Computed values

Formula, System, Method, Remark, Energy of the heaped or upright form less the flat-lying form [eV]
4-atom Ru cluster on the bare MgO(100) surface, unreacted with the surface, r2SCAN+rVV10, this method missed its lab check, -0.11
5-atom Ti cluster on the bare TiC(100) surface, unreacted with the surface, r2SCAN+rVV10, this method missed its lab check; rests on an intact structure that is metastable against reacting with the surface, 0.70
a 6-atom Al cluster on monolayer h-BN, unreacted with the surface, PBEsol, the same calculation in r2SCAN+rVV10 missed its lab check, -0.92
Rh_6 on clean Ta-terminated θ-TaN(0001), unreacted with the surface, PBEsol, "the same calculation in r2SCAN+rVV10 missed its lab check; a larger cell may hold a lower, longer shape", 3.99